DFT results

Formula	Method	Remark	Reaction enthalpy at 298 K [kJ/mol]	Gibbs energy of reaction at 298 K and 1 bar [kJ/mol]	Gibbs energy of reaction at 500 K and 1 bar [kJ/mol]	Gibbs energy of reaction at 700 K and 1 bar [kJ/mol]
gas-phase reaction TaF4(OEt) → TaHF4 + MeCHO	ωB97M-V//PBE0-D3(BJ)	not checked against measurements	224.9	177	142	106